crystal	case	method	remark	computed width of the largest electronic gap close to EF [eV]
chalcopyrite-type CuPN2	Rh incorporated on the P sublattice, with 6.25% rhodium	DSH	doubtful	2.291